Computed values

Ge₂SeS (Pmc2₁, no. 26) / r²SCAN+rVV10 / length of lattice vector a: 3.706 Å / b: 4.494 Å / c-axis lattice parameter: 10.75 Å / density: 4.751 g/cm3 / mean NN distance: 2.455 Å
EuSb2O4I (P4/mmm) / DFT (PBEsol) / DOS within ~0.2 eV of EF: 0.781 states/eV per atom / spin polarization near EF: 90.39 % / Voigt–Reuss–Hill shear modulus: 41.54 GPa / Young's modulus E in the Hill approximation: 104.6 GPa / single-crystal elastic constant C11: 162.9 GPa / single-crystal elastic constant C12: 88.01 GPa